a-SiO<sub>2</sub> with an OH site density of 4.1 sites/nm², WCl5 adsorbed on a full inhibitor layer of bis(dimethylamino)dimethylsilane (bound by SiMe2(NMe2)2 + H* → SiC4H12N* + C2H7N; 2.1 per nm²), less one molecule per cell,, 1.45 nm² supercell by HSE06-D3(BJ)//r²SCAN+rVV10 (remark: not checked against measurements; a better pose may have been missed; one patch of a glass that a learned potential made; the reference layer relaxed to a lower form; the slab has a lower form) -> molecular ΔE<sub>ads</sub> (negative for binding) -0.98 eV
amorphous Si<sub>3</sub>N<sub>4</sub> with 4.3×10¹⁴ cm⁻² NH<sub>2</sub> and 4.3×10¹⁴ cm⁻² NH, tricarbonyl(trimethylenemethane)ruthenium adsorbed on a full inhibitor layer of 1,2,4-triazole (bound by triazole + NH2* → C2H2N3* + NH3; 3.4 per nm²), less one molecule per cell,, 1.16 nm² supercell by r²SCAN+rVV10 (remark: not checked against measurements; one patch of a glass that a learned potential made; the slab has a lower form) -> molecular ΔE<sub>ads</sub> (negative for binding) -0.81 eV